{"formula": "Ru2SrO6", "sg": "#162", "case": "substitutional chlorine on the oxygen site (Cl_O), on 1 of 18 sublattice sites", "xc": "PBEsol", "remark": "doubtful: the cells may differ in a second way, such as a distortion that only some of them made, so their differences needn't come from the stated change", "substitution energy [eV]": 1.01}
{"formula": "Al5Cu2", "sg": "#166", "case": "substitutional gallium on the aluminum site (Ga_Al) (next to 12 Al), on 1 of 35 sublattice sites", "xc": "PET-OMAD-S (machine-learned potential)", "substitution energy [eV]": 0.04}
{"formula": "InGaP2", "sg": "P-4m2", "case": "Si substituting for P (next to 4 In), 1 in 12", "xc": "OFR2", "remark": "doubtful: it includes the strain energy of another functional's geometry", "substitution energy [eV]": 1.66}
{"formula": "Zr5Pb3Se", "sg": "P63/mcm", "case": "S substituting for Se, 1 in 4", "xc": "r2SCAN", "substitution energy [eV]": -0.84}
{"formula": "HfV2O7", "sg": "Pa-3", "case": "Lu substituting for Hf, 1 in 4", "xc": "HSE06", "remark": "doubtful: it includes the strain energy of another functional's geometry", "substitution energy [eV]": 3.52}
{"formula": "AlGa2B3As6", "sg": "#1", "case": "substitutional tellurium on the arsenic site (Te_As) (site 5 of 6), on 1 of 24 sublattice sites", "xc": "HSE06", "remark": "doubtful: it includes the strain energy of another functional's geometry", "substitution energy [eV]": 1.75}
{"formula": "geikielite (magnesium titanate)", "case": "substitutional manganese on the magnesium site (Mn_Mg), on 1 of 8 sublattice sites", "xc": "r²SCAN+rVV10", "substitution energy [eV]": 2.06}
{"formula": "AlMgCa", "sg": "#189", "case": "substitutional cadmium on the aluminum site (Cd_Al) (next to 6 Ca and 3 Mg), on 1 of 9 sublattice sites", "xc": "HSE06", "remark": "doubtful", "substitution energy [eV]": 0.01}
{"formula": "GaIn3Sb4", "sg": "#8", "case": "substitutional sulfur on the antimony site (S_Sb) (site 6 of 8), on 1 of 24 sublattice sites", "xc": "vdW-DF2", "remark": "doubtful: it includes the strain energy of another functional's geometry", "substitution energy [eV]": -0.84}
{"formula": "Zn8S3Se2Te3", "sg": "Pm", "case": "Sb substituting for Se (site 2 of 2), 1 in 4", "xc": "PBEsol", "substitution energy [eV]": 1.93}
{"formula": "ZnK2Ge2O6", "sg": "#20", "case": "substitutional mercury on the zinc site (Hg_Zn), on 1 of 4 sublattice sites", "xc": "r²SCAN+SOC", "remark": "doubtful: it includes the strain energy of another functional's geometry", "substitution energy [eV]": 3.07}
{"formula": "weberite-type GaAg2MgF7", "case": "substitutional chlorine on the fluorine site (Cl_F) (next to 1 Ga), on 1 of 28 sublattice sites", "xc": "r²SCAN+D4", "substitution energy [eV]": 1.63}
{"formula": "LN-type zinc metastannate", "case": "substitutional beryllium on the zinc site (Be_Zn), on 1 of 8 sublattice sites", "xc": "vdW-DF3-opt1", "remark": "doubtful: it includes the strain energy of another functional's geometry", "substitution energy [eV]": -1.81}
{"formula": "rock-salt zinc oxide", "sg": "#225", "case": "substitutional platinum on the zinc site (Pt_Zn), on 1 of 27 sublattice sites", "xc": "r²SCAN+SOC", "substitution energy [eV]": 4.25}
{"formula": "2H delafossite CuYO2", "case": "substitutional mercury on the copper site (Hg_Cu), on 1 of 8 sublattice sites", "xc": "r2SCAN", "substitution energy [eV]": 2.00}
{"formula": "titanium disilicide", "sg": "#153", "case": "substitutional tin on the titanium site (Sn_Ti), on 1 of 9 sublattice sites", "xc": "rMS-RPBEl", "remark": "doubtful: it includes the strain energy of another functional's geometry", "substitution energy [eV]": 3.99}